Task: estimate the PBEsol on rescaled r²SCAN geometries (VASP) result for substitutional Sc solute on the B site at a coherent (111) twin boundary in B1 P1 in F-43m, #216 (rotation-type twin, net charge 0, vs. the equivalent bulk site) (remark: not checked against measurements; a lower structure may be missing).
Answer: site energy (1.0 Å from the fault's middle towards the anion face, in hexagonal stacking) 0.108 eV and site energy (1.6 Å from the fault's middle towards the cation face, in cubic stacking) -0.109 eV

Q: What does r²SCAN (VASP) give for boron replacing carbon at the intrinsic stacking fault on the (111) plane in C in Fd-3m, #227 (q = 0, incl. its charge carrier as under heavy doping, this site minus the bulk site) (remark: not checked against measurements)?
A: The site energy (0.3 Å from the fault's middle, in hexagonal stacking) is -0.201 eV, the site energy (1.8 Å from the fault's middle, in hexagonal stacking) is -0.142 eV, the site energy (2.3 Å from the fault's middle, in cubic stacking) is -0.100 eV, the site energy (3.9 Å from the fault's middle, in cubic stacking) is -0.028 eV and the site energy (10.1 Å from the fault's middle, in cubic stacking) is 0.000 eV.